Calculated properties

Formula; Symmetry; Theory; Average partial charge on calcium by Bader partitioning [e]; Average partial charge on gallium by Bader partitioning [e]; Average partial charge on nitrogen by Bader partitioning [e]; Average partial charge on fluorine by Bader partitioning [e]
Ca6Ga2NF; Fm-3m; r2SCAN; 1.31; -2.44; -2.04; -0.94